With r2SCAN meta-GGA, we obtain for VRu3Si2 (P4/mmm) an absorptive part of the interband relative permittivity at 3 eV of 25 and an absorptive part of the interband relative permittivity at 5 eV of 10.

With r2SCAN meta-GGA, we obtain for Pd4Au3Zn2 (C2/m) a n(Pd 4d) per atom summed over filled states of 9.5, a centre of gravity of the occupied Pd 4d states with respect to the Fermi energy of -2.55 eV, a n(Au 5d) per atom summed over filled states of 9.7, a centre of gravity of the occupied Au 5d states with respect to the Fermi energy of -4.49 eV, a n(Zn 3d) per atom summed over filled states of 10 and a centre of gravity of the occupied Zn 3d states with respect to the Fermi energy of -7.32 eV.